DFT results

DFT-r2SCAN run on interfacial Si in the Rh(111)/Ti-TiN(111) coincidence interface (Ti-terminated TiN), substitutional on Rh (1.2 Å from the interface plane, one solute per 1.00 nm²), 16:13 commensurate cells, misorientation 13.9°, TiN strains -0.4% and -0.4% (remark: not checked against measurements; an idealized interface, with no sites tried inside the TiN) finished: dopant or impurity segregation energy, bulk Rh substitutional site as zero (negative if trapped) = 0.19 eV
ωB97X-D3(BJ) run on gaseous ZnMe(OMe)⁺, doublet, cation of: methoxo(methyl)zinc finished: Hirshfeld charge of the zinc atom = 0.70 e, methyl ligand charge (Hirshfeld) = -0.04 e, Hirshfeld fragment charge of CH3O = 0.34 e, Zn Hirshfeld spin population = 0.03, Hirshfeld spin population on the methyl ligand = -0.01, Hirshfeld spin population on the methoxo ligand = 0.98